Computed values

With r²SCAN, we obtain for Fe3Co2Ir4 in C2/m, #12 a η of the EFG at Co of 0.37.